formula; symmetry; system; theory; remark; result
CaLaNiCu; Amm2; (110) surface, 7.1 Å film; PET-OMat-S (machine-learned potential); -; E_surf 0.7 J/m2
monoclinic Pt10InGa5; P2/m, no. 10; -; HSE06; -; mean atomic volume 15 Å3/atom
Ti2AlC MAX phase; P63/mmc; Pt substituting for Ti, 25% Pt; rev-vdW-DF2; -; density of electronic states g(E) within roughly 0.4 eV on either side of the Fermi level 0.529 states/eV per atom
rhombohedral Na2AgPbCl6; R3, no. 146; -; r2SCAN; -; "lattice parameter a 6.932 Å; cell length c 18.85 Å"
Ta2W2S3Se5; P3m1; neutral Se-on-S antisite (site 2 of 3), 36-atom cell, from the pure elements; rVV10; -; defect formation energy 0.5 eV
orthorhombic CsKCdSn; Amm2, no. 38; neutral V_Cs defect, relative to the pure elements, supercell of 32 atoms; r2SCAN; -; defect formation energy 1.2 eV
tetragonal CaPt2Ga2(1 0 0) slab; I4/mmm, no. 139; slab thickness = 6.1 Å; optB88-vdW; doubtful: it includes the strain energy of another functional's geometry; E_surf 1.1 J/m2
tetragonal Sr8Ag(1 0 0) slab; I4/mmm, no. 139; slab thickness = 6.8 Å; TM; doubtful: it includes the strain energy of another functional's geometry; E_surf 0.4 J/m2
monoclinic Sn2Ge2S3Se5; Pm, no. 6; -; r2SCAN+D3(BJ); -; mean atomic volume 24 Å3/atom
TaH2; Fm-3m; (111) surface, 20.8 Å film; r2SCAN; -; density of electronic states g(E) within roughly 0.2 eV on either side of the Fermi level 0.315 states/eV per atom
SnSiGe2; P3m1; -; r2SCAN; -; "lattice parameter a 4.091 Å; cell length c 13.71 Å"
rhombohedral InGa4P2Sb3(11-20) slab; R3m, no. 160; slab thickness = 8.4 Å; SG4; -; IP 4.7 eV
monoclinic Hf3CuGa3; C2/m, no. 12; Ta_Hf defect (9-fold site), 16.7% Ta-doped; r2SCAN+SOC; -; density of electronic states g(E) within roughly 0.4 eV on either side of the Fermi level 0.504 states/eV per atom
CoTeI; C2/m; sheet, 2 layers; LDA; -; IP 4.8 eV
CaPd2Sn; -; (001) film, about 11 Å thick (on the ordered crystal's own axes), with Mg for the outermost Ca; PBEsol; -; "average nearest-neighbour interatomic distance 2.702 Å; thickness d from the bottommost to the topmost atom 7.875 Å; distance from a substituent to the closest unsubstituted atom of the slab 2.602 Å"
antifluorite Mg2Pb; -; Ag_Mg defect, substituted fraction x = 1/16; r2SCAN; -; density of electronic states g(E) within roughly 0.4 eV on either side of the Fermi level 0.142 states/eV per atom
Li4Ca3Si2N6; C2/m; C substituting for N (4-fold site), 1 in 12; HSE06; -; "calculated largest gap near EF 1.853 eV; calculated HOMO-LUMO gap 1.349 eV; net μ_spin per cell 1 μB; maximum local spin moment 0.310 μB"
trigonal TlCdSbBr6(11-20) slab; P312, no. 149; slab thickness = 10.7 Å; HSE06; -; E_surf 0.1 J/m2
AlB2-type YB2; P6/mmm; P substituting for B, 1 in 16; r2SCAN; -; "lattice parameter a 3.307 Å; cell length c 3.914 Å; average nearest-neighbor distance at the 3-coordinate dopant site 2.043 Å; volumetric strain based on volume per atom 1.767 %"
trigonal Pb4Hg4Se7S; P3m1, no. 156; -; PET-MAD-S 1.6 (machine-learned potential); -; ΔEf -0.4 eV/atom
tetragonal Ca2Ru2O7; I41/amd, no. 141; -; AM05; -; density of electronic states g(E) within roughly 0.4 eV on either side of the Fermi level 0.678 states/eV per atom
monoclinic La2AlSi(1 0 0) slab; P21/m, no. 11; slab thickness = 11.7 Å; HSE06; -; calculated Eg 0.0 eV
La3Pt3P2; -; thin (001)-oriented layer, thickness ≈ 8 Å, indices referred to the ordered cell; HSE06; -; calculated Eg 0.0 eV
tetragonal GaAl5As6; P-4m2, no. 115; -; mTASK; -; "strong-absorption onset (α = 10 μm⁻¹) 3.868 eV; reflectivity at 589 nm 21.32 %; index of refraction n for 589 nm light 2.716; imaginary part of the refractive index at 589 nm 0.000; index of refraction n for 193 nm light 2.082; imaginary part of the refractive index at 193 nm 2.902"
Ag2SiTe3; Cc; -; MS0; -; hole conductivity effective mass (directional harmonic mean) 0.182 m_e
rhombohedral CaScSe2(10-10) slab; R-3m, no. 166; slab thickness = 6.8 Å; r2SCAN+SOC; doubtful: it includes the strain energy of another functional's geometry; E_surf 1.1 J/m2
orthorhombic Ba2In2O5; Pmm2, no. 25; Cd_In defect (6-fold site), 25% Cd-doped; r2SCAN; -; "lattice parameter a 4.098 Å; b-axis length 8.792 Å; cell length c 4.214 Å; average nearest-neighbor distance at the 6-coordinate dopant site 2.228 Å; volumetric strain based on volume per atom 0.454 %"
rhombohedral Ir2CoAl4(0001) slab; R-3m, no. 166; slab thickness = 13.3 Å; optB86b-vdW; -; density of electronic states g(E) within roughly 0.2 eV on either side of the Fermi level 0.513 states/eV per atom
monoclinic NiCu6(0 0 1) slab; C2/m, no. 12; slab thickness = 15.0 Å; PBEsol; -; density of electronic states g(E) within roughly 0.2 eV on either side of the Fermi level 0.421 states/eV per atom
Mg4LaCu; P-62m; neutral La vacancy, 54-atom cell; HSE06; -; density of electronic states g(E) within roughly 0.4 eV on either side of the Fermi level 0.524 states/eV per atom
trigonal Cs2LiCrBr6; P-3m1, no. 164; -; r2SCAN; -; maximum local spin moment 3.034 μB
Ba2Sc2O5; Cm; F substituting for O (4-fold site), 1 in 20; SevenNet-0 (machine-learned potential); doubtful: the cell, or its vacuum, may be too small for this result; ΔE_sub -0.2 eV